Computed values

K₂MgCoF₆ (P4/mmm, no. 123) by r²SCAN+U => d_NN(Mg–F) 1.98 Å, d_NN(Co–F) 2.01 Å, d_NN(K–F) 2.84 Å
In₄GeS₃ (Pmmn, no. 59) by r²SCAN+rVV10 => d_NN(In–S) 2.59 Å, d_NN(In–Ge) 2.66 Å